Simulation summary

We ran SevenNet-l3i5 (machine-learned potential) on In replacing Sn in stannite SnHgCu2Se4 (I-42m) (1/5 substitution) and found that its substitutional energy is -0.3 eV.

We ran DFT-HSE06 on a (100) slab of ZnCuSrGe2 (P4/nmm) (8.6 Å thick) (remark: doubtful) and found that its density of states within about 0.2 eV of the Fermi energy is 0.359 states/eV per atom.

When a neutral Cd vacancy in a sheet of cadmium iodide (CdI2) (I-rich environment, 36 atoms per supercell) is calculated with DFT-PBEsol, the E_form is 1.2 eV.

When a (010) slab of ZnCd4Te5 (Cm) (4.5 Å thick) is calculated with DFT-PBEsol, the ionisation energy is 5.4 eV.

When a (110) slab of PtTa2 (I4/mmm) (9.9 Å thick) is calculated with vdW-DF-C09, the electron work function is 4.1 eV.

We ran DFT-HSE06 on a (10-10) slab of AlTaZrC (P6_3mc) (8.2 Å thick) and found that its calculated energy gap is 0.0 eV.

We ran DFT-HSE06 on a neutral Al vacancy (site 1 of 3) in Al5Rh6Ti (Cmmm) (supercell size: 36 atoms) and found that its density of states within about 0.4 eV of the Fermi energy is 0.209 states/eV per atom.

We ran DFT (LDA) on CdRb2Cl2Br2 (I4/mmm) and found that its frequency of the lowest Γ-point optical mode (negative values denote imaginary frequencies) is 43.89 cm^-1.

We ran BEEF-vdW on a (100) slab of SnMg7 (I4/mmm) (4.5 Å thick) (remark: doubtful: it includes the strain energy of another functional's geometry) and found that its surface energy σ is 0.8 J/m².

When a neutral Ca vacancy in RhCa2N2 (I4/mmm) (25-atom cell, chemical potentials of the pure elements) is calculated with r2SCAN+SOC, the E_form is 4.6 eV.

We ran PBEsol+SOC on the (110) surface of ZrAu2Ga (Fm-3m) (7.0 Å film) and found that its electron work function is 4.5 eV.

When the (100) surface of RuFeSi (Cmcm) (5.7 Å film) is calculated with DFT-HSE06 (remark: doubtful: it includes the strain energy of another functional's geometry), the surface energy σ is 2.2 J/m².